Simulation summary

Sc6SiS5 (C2/m); r²SCAN; a-axis length: 6.447 Å; lattice constant b: 11.16 Å; lattice constant c: 6.444 Å
RhZnSn (F-43m); r²SCAN; a-axis length: 6.077 Å
Ti4Nb3C3N4 (I4mm), P substituting for N (next to 1 Nb and 5 Ti), 25% P; r²SCAN; a-axis length: 3.123 Å; lattice constant c: 32.90 Å; average bond length at the dopant site (6 nearest neighbors): 2.543 Å; volume change per atom: 10.78 %
Y5ScN6 (C2/m), point defect In_Y (site 3 of 3), 1 out of 15; r²SCAN; a-axis length: 5.911 Å; lattice constant b: 10.24 Å; lattice constant c: 5.900 Å; average bond length at the dopant site (6 nearest neighbors): 2.433 Å; volume change per atom: -0.783 %
TeO2 (tellurium dioxide) (Fdd2); HSE06; a-axis length: 8.285 Å; lattice constant b: 10.36 Å; lattice constant c: 4.580 Å; ρ: 5.394 g/cc; average distance from each atom to its closest neighbor: 1.871 Å; shortest interatomic distance d_min: 1.871 Å; vs expt.: TeO2 (P41212): density 5.9 g/cm³
melilite-type strontium magnesium disilicate, point defect Au_Mg, 1 out of 4; HSE06; a-axis length: 8.107 Å; lattice constant c: 5.159 Å; average bond length at the dopant site (4 nearest neighbors): 2.143 Å; volume change per atom: 1.870 %
CaZnAs (C2/m); r²SCAN; a-axis length: 10.03 Å; lattice constant b: 4.215 Å; lattice constant c: 6.534 Å; ρ: 4.407 g/cc; average distance from each atom to its closest neighbor: 2.678 Å; ∠(a, c) of the conventional cell: 100.3 °
delafossite AgAlO2 (R-3m), Y substituting for Ag, 1 in 7; r²SCAN; a-axis length: 2.892 Å; lattice constant c: 18.80 Å; average bond length at the dopant site (2 nearest neighbors): 2.170 Å; volume change per atom: 3.139 %
NbIrNiZn (I-4m2), point defect Cu_Ni, 1 out of 8; r²SCAN; a-axis length: 3.912 Å; lattice constant c: 7.302 Å; average bond length at the dopant site (12 nearest neighbors): 2.719 Å; volume change per atom: 0.407 %
Y3Sc3In2N8 (R-3m); r²SCAN; a-axis length: 3.333 Å; lattice constant c: 64.35 Å
Cu3AsSe4 (I-42m); r²SCAN; a-axis length: 5.563 Å; lattice constant c: 11.07 Å; vs expt.: a = 5.57, c = 10.957 Å (tetragonal, sphalerite-like)
TaPd2, (001)-oriented film, thickness: approx. 12 Å; PBEsol; a-axis length: 3.338 Å; average distance from each atom to its closest neighbor: 2.716 Å; thickness between the outermost atoms: 11.00 Å
RhNiGe4 (C2/m); r²SCAN; a-axis length: 7.058 Å; lattice constant b: 4.091 Å; lattice constant c: 7.105 Å; ρ: 7.761 g/cc; average distance from each atom to its closest neighbor: 2.473 Å; mean bond length at the Ge site for 4-fold coordination: 2.505 Å
WMo3P6As2 (Cm), point defect Se_P (site 2 of 6), 1 out of 18; r²SCAN; a-axis length: 11.37 Å; lattice constant b: 3.195 Å; lattice constant c: 10.19 Å; average bond length at the dopant site (5 nearest neighbors): 2.507 Å; volume change per atom: 0.795 %
GaTaO4 (gallium tantalate) (Pbcn), point defect Si_Ga, 1 out of 8; r²SCAN; a-axis length: 4.495 Å; lattice constant b: 11.53 Å; lattice constant c: 4.833 Å; average bond length at the dopant site (6 nearest neighbors): 1.803 Å; volume change per atom: -1.067 %
CrIr5 (Amm2); PBEsol; a-axis length: 4.303 Å; lattice constant b: 2.705 Å; lattice constant c: 14.04 Å; ρ: 20.58 g/cc; average distance from each atom to its closest neighbor: 2.642 Å; shortest interatomic distance d_min: 2.630 Å